With a collision-limit estimate on PBE0-D3(BJ), we obtain for the gas-phase reaction CHF3 → CF3 + H (remark: not checked against measurements) an upper bound on log10(k∞/s⁻¹) at 200 °C of -30.0, an upper bound on log10(k∞/s⁻¹) at 300 °C of -21.8 and an upper bound on log10(k∞/s⁻¹) at 400 °C of -16.0.

With a collision-limit estimate on ωB97M(2)//PBE0-D3(BJ), we obtain for the gas-phase reaction AlMe(OH)2 → AlMe(OH) + OH (remark: not checked against measurements) an upper bound on log10(k∞/s⁻¹) at 200 °C of -41.7, an upper bound on log10(k∞/s⁻¹) at 300 °C of -31.3 and an upper bound on log10(k∞/s⁻¹) at 400 °C of -24.0.

Calculations on the gas-phase reaction MoCl3(NH2)2 → MoCl3(NH2) + NH2 with a collision-limit estimate on CCSD(T)//PBE0-D3(BJ) (remark: not checked against measurements) yield an upper bound on log10(k∞/s⁻¹) at 200 °C of -7.6, an upper bound on log10(k∞/s⁻¹) at 300 °C of -2.9 and an upper bound on log10(k∞/s⁻¹) at 400 °C of 0.4.

Calculations on the gas-phase reaction InH2Me → InHMe + H with a collision-limit estimate on r2SCAN-D4//PBE0-D3(BJ) (remark: not checked against measurements) yield an upper bound on log10(k∞/s⁻¹) at 200 °C of -15.0, an upper bound on log10(k∞/s⁻¹) at 300 °C of -9.5 and an upper bound on log10(k∞/s⁻¹) at 400 °C of -5.6.

Calculations on the gas-phase reaction Ru(CO)4(SMe2) → Ru(CO)4 + Me2S with a collision-limit estimate on r2SCAN-D4//PBE0-D3(BJ) (remark: not checked against measurements) yield an upper bound on log10(k∞/s⁻¹) at 200 °C of 5.7, an upper bound on log10(k∞/s⁻¹) at 300 °C of 8.0 and an upper bound on log10(k∞/s⁻¹) at 400 °C of 9.6.

With a collision-limit estimate on CCSD(T)//PBE0-D3(BJ), we obtain for the gas-phase reaction AlH2Et → AlH2 + Et (remark: not checked against measurements) an upper bound on log10(k∞/s⁻¹) at 200 °C of -16.5, an upper bound on log10(k∞/s⁻¹) at 300 °C of -10.4 and an upper bound on log10(k∞/s⁻¹) at 400 °C of -6.1.

Calculations on the gas-phase reaction SnH3(OEt) → SnH3 + OEt with a collision-limit estimate on PBE0-D3(BJ) (remark: not checked against measurements) yield an upper bound on log10(k∞/s⁻¹) at 200 °C of -14.4, an upper bound on log10(k∞/s⁻¹) at 300 °C of -8.6 and an upper bound on log10(k∞/s⁻¹) at 400 °C of -4.5.

Calculations on the gas-phase reaction Cr(triaz)3 → Cr(triaz)2 + triaz (triaz: 1,3-diisopropyltriazenido) with a collision-limit estimate on r2SCAN-D4//PBE0-D3(BJ) (remark: not checked against measurements) yield an upper bound on log10(k∞/s⁻¹) at 200 °C of -9.5, an upper bound on log10(k∞/s⁻¹) at 300 °C of -3.9 and an upper bound on log10(k∞/s⁻¹) at 400 °C of 0.0.

Calculations on the gas-phase reaction AlMe2(OH) → AlMe2 + OH with a collision-limit estimate on ωB97M(2)//PBE0-D3(BJ) (remark: not checked against measurements) yield an upper bound on log10(k∞/s⁻¹) at 200 °C of -43.1, an upper bound on log10(k∞/s⁻¹) at 300 °C of -32.6 and an upper bound on log10(k∞/s⁻¹) at 400 °C of -25.2.

Calculations on the gas-phase reaction Hf(iBu)(OMe)3 → Hf(OMe)3 + iBu with a collision-limit estimate on PBE0-D3(BJ) (remark: not checked against measurements) yield an upper bound on log10(k∞/s⁻¹) at 200 °C of -10.5, an upper bound on log10(k∞/s⁻¹) at 300 °C of -4.8 and an upper bound on log10(k∞/s⁻¹) at 400 °C of -0.8.

With a collision-limit estimate on ωB97M-V//PBE0-D3(BJ), we obtain for the gas-phase reaction InMe2(O2CH) → InMe2 + O2CH (remark: not checked against measurements) an upper bound on log10(k∞/s⁻¹) at 200 °C of -31.3, an upper bound on log10(k∞/s⁻¹) at 300 °C of -22.5 and an upper bound on log10(k∞/s⁻¹) at 400 °C of -16.2.

With a collision-limit estimate on ωB97M(2)//PBE0-D3(BJ), we obtain for the gas-phase reaction GaCl3(py) → GaCl3 + pyridine (py: pyridine) (remark: not checked against measurements) an upper bound on log10(k∞/s⁻¹) at 200 °C of 1.5, an upper bound on log10(k∞/s⁻¹) at 300 °C of 4.4 and an upper bound on log10(k∞/s⁻¹) at 400 °C of 6.4.